crystal	case	method	remark	result
rutile-type TiO2–GeO2 superlattice with (100) interfaces	1 and 1 cation planes in turn, stress-free, space group Cmmm, the ideal rutile cell's axes, single domain at 0 K and fixed strain	r²SCAN+rVV10 with PBEsol's Born charges and ε∞	this method missed its lab check; undoped rutile TiO2 comes out much too soft	mean static relative permittivity 52.5; out-of-plane static dielectric constant 28.8; static dielectric constant along a 28.8; static εr along b 28.8; static k value in the c direction 99.8
tetragonal (P42/nmc) Hf0.5Zr0.5O2 with Sm on 6.25% of the cation sites and compensating vacancies on 1.56% of the O sites	stress-free, one quasi-random Hf15Zr15Sm2O63 cell	HSE	the same calculation in r2SCAN+rVV10 missed its lab check; the tetragonal cell is distorted, and is tetragonal only on average	average low-frequency dielectric constant at constant strain 35.4; ε_min^S (static, smallest principal value) 21.6; ε2^S (static, ε1^S ≤ ε2^S ≤ ε3^S, principal values) 39.8; highest principal component of the static clamped-strain permittivity 44.9
HfO2 (polar orthorhombic, No. 29) doped with Y and Nb on 6.25% and 6.25% of the cation sites respectively	(001) film, -2% biaxial strain, one Hf28Y2Nb2O64 SQS	r²SCAN+rVV10	not checked against measurements	average low-frequency dielectric constant at constant strain 20.6; εzz^S (static, z along the film normal) 21.6; mean optical dielectric constant 4.83; static dielectric tensor component ε11 at fixed strain, with 1 along the long axis a 18.4; εb at fixed strain (static) 21.8; ε33^S (static, polar axis c) 21.6
Sc-doped t-ZrO2 (P42/nmc) with 6.25% cation substitution, 1.56% charge-compensating and 3.12% uncompensated O vacancies per O site	fully relaxed Zr30Sc2O61 supercell, one special quasi-random structure	r²SCAN	the same calculation in r2SCAN+rVV10 missed its lab check	average low-frequency dielectric constant at constant strain 44.6; ε_min^S (static, smallest principal value) 20.2; ε2^S (static, ε1^S ≤ ε2^S ≤ ε3^S, principal values) 54.1; highest principal component of the static clamped-strain permittivity 59.6
anatase TiO2 with 2 Ga for Ti and 1 W for Ti in 16 formula units	lowest arrangement found, stress-free, space group P-4m2, the ideal anatase cell's axes a ≤ b, single domain at 0 K and fixed strain	LDA	the same calculation in r2SCAN+rVV10 missed its lab check	mean static relative permittivity 36.4; static dielectric constant along a 43.0; static εr along b 43.0; static k value in the c direction 23.2
HfO2:Al (Pca2₁, 12.5% cation-site substitution, 3.12% of O sites vacant for charge balance)	(111) film, 0% biaxial strain, one Hf28Al4O62 SQS	LDA	not checked against measurements; a more distorted form of the stress-free polar phase is lower	average low-frequency dielectric constant at constant strain 22.1; εzz^S (static, z along the film normal) 23.8; mean optical dielectric constant 4.91; static dielectric tensor component ε11 at fixed strain, with 1 along the long axis a 18.4; εb at fixed strain (static) 23.1; ε33^S (static, polar axis c) 24.9
monoclinic Hf0.5Zr0.5O2 of space group P21/c doped with Al (6.25% of cation sites) and Ga (6.25% of cation sites), compensated by vacancies on 3.12% of O sites	fully relaxed Hf14Zr14Al2Ga2O62 supercell, one special quasi-random structure	GGA-PBEsol	-	average low-frequency dielectric constant at constant strain 18.6; ε_min^S (static, smallest principal value) 16.3; ε2^S (static, ε1^S ≤ ε2^S ≤ ε3^S, principal values) 18.9; highest principal component of the static clamped-strain permittivity 20.6
perovskite-structured SrTiO3 with 1 vacancy on the Sr sublattice and 1 on the O sublattice per 8 f.u.	lowest-energy config. found, zero-stress cell, s.g. Cm, pc axes a ≤ b ≤ c, monodomain, const. strain, 0 K	r²SCAN+rVV10 with PBEsol's Born charges and ε∞	this method missed its lab check; functionals disagree on whether it's polar; the cell is polar, so this may be a frozen ferroelectric's response; omits the quantum motion that keeps real SrTiO3 non-polar	mean static relative permittivity 127; static dielectric constant along a 90.2; static εr along b 90.2; static k value in the c direction 201
polar orthorhombic (Pca21) HfO2 with Ce on 6.25% of the cation sites	(111) film at -2% biaxial strain, one quasi-random Hf30Ce2O64 cell	r²SCAN+rVV10	not checked against measurements	average low-frequency dielectric constant at constant strain 21.2; εzz^S (static, z along the film normal) 22.6; mean optical dielectric constant 4.89; static dielectric tensor component ε11 at fixed strain, with 1 along the long axis a 18.8; εb at fixed strain (static) 22.5; ε33^S (static, polar axis c) 22.3
Pca2_1 Hf0.5Zr0.5O2:(Y,Ce) with 6.25% Y and 3.12% Ce on the cation sublattice and 1.56% charge-compensating V_O on the O sublattice	fully relaxed Zr15Hf14Y2CeO63 supercell, one special quasi-random structure	HSE	-	average low-frequency dielectric constant at constant strain 23.5; static dielectric tensor component ε11 at fixed strain, with 1 along the long axis a 20.3; εb at fixed strain (static) 24.6; ε33^S (static, polar axis c) 25.5
rutile TiO2 with 2 Ti replaced by In and 2 by Ta in a supercell of 8 formula units	lowest arrangement found, stress-free, space group Ima2, the ideal rutile cell's axes a ≤ b, single domain at 0 K and fixed strain	r²SCAN+rVV10 with PBEsol's Born charges and ε∞	this method missed its lab check; undoped rutile TiO2 comes out much too soft	mean static relative permittivity 102; static dielectric constant along a 107; static εr along b 107; static k value in the c direction 90.8
magnesium-doped ZrO2, monoclinic P21/c polymorph, 3.12% cation-site substitution, 1.56% of O sites vacant as compensation	coherent with the (001) plane of the polar phase at +3% biaxial strain, in its own most stable orientation, one SQS supercell (Zr31MgO63)	LDA	not checked against measurements	average low-frequency dielectric constant at constant strain 19.3; εr,⊥ (static, clamped), long axis and twofold axis in the film's plane 21.1; mean optical dielectric constant 5.19; ε_min^S (static, smallest principal value) 16.7; ε2^S (static, ε1^S ≤ ε2^S ≤ ε3^S, principal values) 20.2; highest principal component of the static clamped-strain permittivity 21.1
monoclinic (P21/c) ZrO2 with Si on 12.5% of the cation sites, with the dopants filling adjacent cation planes in turn, normal to the polar phase's a axis	stress-free, Zr28Si4O64 cell	r²SCAN	-	average low-frequency dielectric constant at constant strain 19.7; ε_min^S (static, smallest principal value) 16.0; ε2^S (static, ε1^S ≤ ε2^S ≤ ε3^S, principal values) 20.9; highest principal component of the static clamped-strain permittivity 22.2
anatase cell of 12 TiO2 units in which boron replaces 2 of the titanium atoms and 1 oxygen atom is missing	lowest in energy of the arrangements tried, relaxed to σij = 0, P1 space group, ideal anatase frame with a ≤ b, one domain, fixed-strain response at 0 K	LDA	the same calculation in r2SCAN+rVV10 missed its lab check	mean static relative permittivity 28.1; static dielectric constant along a 32.0; static εr along b 32.2; static k value in the c direction 20.1
tetragonal (P42/nmc) HfO2 co-doped with 3.12 at.% La and 3.12 at.% Nb (cation basis)	fully relaxed Hf30LaNbO64 supercell, one special quasi-random structure	r²SCAN+rVV10	this method missed its lab check; the tetragonal cell is distorted, and is tetragonal only on average	average low-frequency dielectric constant at constant strain 31.1; ε_min^S (static, smallest principal value) 18.4; ε2^S (static, ε1^S ≤ ε2^S ≤ ε3^S, principal values) 37.0; highest principal component of the static clamped-strain permittivity 37.9
tetragonal P42/nmc Hf0.5Zr0.5O2 with Nb substituting 6.25% of the cation sites and N substituting 3.12% of the anion sites	fully relaxed Hf15Zr15Nb2O62N2 supercell, one special quasi-random structure	HSE	the same calculation in r2SCAN+rVV10 missed its lab check; functionals disagree widely	average low-frequency dielectric constant at constant strain 55.9; ε_min^S (static, smallest principal value) 18.8; ε2^S (static, ε1^S ≤ ε2^S ≤ ε3^S, principal values) 68.8; highest principal component of the static clamped-strain permittivity 80.1
HfO2:Ni (Pca2₁, 6.25% cation-site substitution, 3.12% of O sites vacant for charge balance)	fully relaxed Hf30Ni2O62 supercell, one special quasi-random structure	HSE	-	average low-frequency dielectric constant at constant strain 20.4; static dielectric tensor component ε11 at fixed strain, with 1 along the long axis a 18.0; εb at fixed strain (static) 21.1; ε33^S (static, polar axis c) 21.9
gallium-doped ZrO2, monoclinic P21/c polymorph, 6.25% cation-site substitution, 1.56% of O sites vacant as compensation	coherent with the (001) plane of the polar phase at -2% biaxial strain, in its own most stable orientation, one SQS supercell (Zr30Ga2O63)	r²SCAN	not checked against measurements	average low-frequency dielectric constant at constant strain 19.5; clamped out-of-plane static dielectric constant with the long axis normal to the film and the 2-fold axis in-plane 16.9; mean optical dielectric constant 4.81; ε_min^S (static, smallest principal value) 16.3; ε2^S (static, ε1^S ≤ ε2^S ≤ ε3^S, principal values) 20.7; highest principal component of the static clamped-strain permittivity 21.5
O-deficient t-HfO2 (P42/nmc) with 1.56% of O sites vacant and uncompensated	lattice-matched to the (001) plane of the polar phase at 0% biaxial strain, in its own lowest-energy orientation, Hf32O63 supercell	GGA-PBEsol	the same calculation in r2SCAN+rVV10 missed its lab check; functionals disagree widely	average low-frequency dielectric constant at constant strain 97.5; static permittivity normal to the film at fixed strain, with its fourfold axis in the film's plane 141.2; ε_min^S (static, smallest principal value) 17.8; ε2^S (static, ε1^S ≤ ε2^S ≤ ε3^S, principal values) 133.5; highest principal component of the static clamped-strain permittivity 141.2
rutile-structured TiO2 with La-for-Ti and F-for-O substitutions (1 and 1, respectively, per 8-f.u. supercell)	most stable configuration found, fully relaxed cell, P1 symmetry, parent rutile axes a ≤ b, monodomain response at 0 K and fixed strain	LDA	the same calculation in r2SCAN+rVV10 missed its lab check; the rutile cell is partly reconstructed; the cell is polar, so this may be a frozen ferroelectric's response; undoped rutile TiO2 comes out much too soft	mean static relative permittivity 34.1; static dielectric constant along a 29.2; static εr along b 29.7; static k value in the c direction 43.5
HfO2:Si,Ti (3.12 and 3.12 cat%, respectively) in the monoclinic P21/c phase	fully relaxed Hf30SiTiO64 supercell, one special quasi-random structure	HSE	-	average low-frequency dielectric constant at constant strain 17.7; ε_min^S (static, smallest principal value) 14.8; ε2^S (static, ε1^S ≤ ε2^S ≤ ε3^S, principal values) 17.9; highest principal component of the static clamped-strain permittivity 20.4
Ca-doped rock-salt MgO (4 Ca replacing Mg in 16 formula units)	one stress-free quasi-random supercell, space group: P1, pseudocubic axes: a ≤ b ≤ c, single domain, temperature: 0 K, strain: fixed	r²SCAN+rVV10 with PBEsol's Born charges and ε∞	this method missed its lab check; r2SCAN+rVV10 misses the rise in permittivity seen in real (Be,Mg)O films	mean static relative permittivity 14.3; static dielectric constant along a 13.2; static εr along b 14.2; static k value in the c direction 15.6
(Ga,Sc):ZrO2, tetragonal P42/nmc, 6.25% Ga plus 6.25% Sc cation-site substitution with compensating vacancies on 3.12% of O sites	fully relaxed Zr28Ga2Sc2O62 supercell, one special quasi-random structure	LDA	the same calculation in r2SCAN+rVV10 missed its lab check	average low-frequency dielectric constant at constant strain 30.0; ε_min^S (static, smallest principal value) 28.4; ε2^S (static, ε1^S ≤ ε2^S ≤ ε3^S, principal values) 29.8; highest principal component of the static clamped-strain permittivity 31.7
rutile TiO2 with 1 Ti replaced by La and 1 by Ta in a supercell of 8 formula units	most stable configuration found, fully relaxed cell, P1 symmetry, parent rutile axes a ≤ b, monodomain response at 0 K and fixed strain	GGA-PBEsol	the same calculation in r2SCAN+rVV10 missed its lab check; the rutile cell is partly reconstructed; the cell is polar, so this may be a frozen ferroelectric's response; undoped rutile TiO2 comes out much too soft	mean static relative permittivity 33.2; static dielectric constant along a 28.1; static εr along b 28.0; static k value in the c direction 43.6
erbium-doped ZrO2, monoclinic P21/c polymorph, 6.25% cation-site substitution, 1.56% of O sites vacant as compensation	fully relaxed Zr30Er2O63 supercell, one special quasi-random structure	r²SCAN	-	average low-frequency dielectric constant at constant strain 19.7; ε_min^S (static, smallest principal value) 16.7; ε2^S (static, ε1^S ≤ ε2^S ≤ ε3^S, principal values) 20.3; highest principal component of the static clamped-strain permittivity 22.0
HfO2 in the tetragonal P42/nmc structure with Mg replacing 3.12% of the cations, charge-balanced by vacancies on 1.56% of the O sites	fully relaxed Hf31MgO63 supercell, one special quasi-random structure	r²SCAN+rVV10	this method missed its lab check; the tetragonal cell is distorted, and is tetragonal only on average; the cell is held, and may deform if free; linear only in small fields	average low-frequency dielectric constant at constant strain 68.8; ε_min^S (static, smallest principal value) 18.6; ε2^S (static, ε1^S ≤ ε2^S ≤ ε3^S, principal values) 72.5; highest principal component of the static clamped-strain permittivity 115.2
monoclinic (P21/c) HfO2 with V on 12.5% of the cation sites and compensating vacancies on 3.12% of the cation sites	stress-free, one quasi-random Hf27V4O64 cell	GGA-PBEsol	-	average low-frequency dielectric constant at constant strain 20.6; ε_min^S (static, smallest principal value) 17.0; ε2^S (static, ε1^S ≤ ε2^S ≤ ε3^S, principal values) 21.5; highest principal component of the static clamped-strain permittivity 23.3
tetragonal (P42/nmc) HfO2 co-doped with 6.25 at.% Lu and 6.25 at.% Nb (cation basis)	fully relaxed Hf28Lu2Nb2O64 supercell, one special quasi-random structure	LDA	the same calculation in r2SCAN+rVV10 missed its lab check; the cell is held, and may deform if free; functionals disagree widely	average low-frequency dielectric constant at constant strain 46.9; ε_min^S (static, smallest principal value) 20.6; ε2^S (static, ε1^S ≤ ε2^S ≤ ε3^S, principal values) 52.9; highest principal component of the static clamped-strain permittivity 67.1
Hf0.5Zr0.5O2 in the tetragonal P42/nmc structure with Be replacing 3.12% of the cations, charge-balanced by vacancies on 1.56% of the O sites	coherent with the (111) plane of the polar phase at -2% biaxial strain, in its own most stable orientation, one SQS supercell (Zr16Hf15BeO63)	r²SCAN	the same calculation in r2SCAN+rVV10 missed its lab check; the tetragonal cell is distorted, and is tetragonal only on average	average low-frequency dielectric constant at constant strain 31.9; clamped static out-of-plane κ for a fourfold axis about 55° to the film normal 27.8; ε_min^S (static, smallest principal value) 17.9; ε2^S (static, ε1^S ≤ ε2^S ≤ ε3^S, principal values) 31.8; highest principal component of the static clamped-strain permittivity 46.1
Hf0.5Zr0.5O2 in the tetragonal P42/nmc structure with Er replacing 6.25% of the cations, charge-balanced by vacancies on 1.56% of the O sites	coherent with the (001) plane of the polar phase at 0% biaxial strain, in its own most stable orientation, one SQS supercell (Hf15Zr15Er2O63)	r²SCAN+rVV10	this method missed its lab check; the tetragonal cell is distorted, and is tetragonal only on average; linear only in small fields	average low-frequency dielectric constant at constant strain 40.1; static permittivity normal to the film at fixed strain, with its fourfold axis in the film's plane 43.8; ε_min^S (static, smallest principal value) 20.7; ε2^S (static, ε1^S ≤ ε2^S ≤ ε3^S, principal values) 38.2; highest principal component of the static clamped-strain permittivity 61.6
monoclinic (P21/c) HfO2 with La on 6.25% of the cation sites and Ta on 6.25% of the cation sites	clamped to the polar phase's (001) plane at +2% biaxial strain, in its own lowest orientation, one quasi-random Hf28La2Ta2O64 cell	r²SCAN+rVV10	not checked against measurements	average low-frequency dielectric constant at constant strain 19.5; εr,⊥ (static, clamped), long axis and twofold axis in the film's plane 22.7; mean optical dielectric constant 4.61; ε_min^S (static, smallest principal value) 15.7; ε2^S (static, ε1^S ≤ ε2^S ≤ ε3^S, principal values) 19.5; highest principal component of the static clamped-strain permittivity 23.3
Pca2_1 Hf0.5Zr0.5O2:(Al,Sc) with 3.12% Al and 3.12% Sc on the cation sublattice and 1.56% charge-compensating V_O on the O sublattice	fully relaxed Hf15Zr15AlScO63 supercell, one special quasi-random structure	r²SCAN	-	average low-frequency dielectric constant at constant strain 23.9; static dielectric tensor component ε11 at fixed strain, with 1 along the long axis a 19.8; εb at fixed strain (static) 25.5; ε33^S (static, polar axis c) 26.4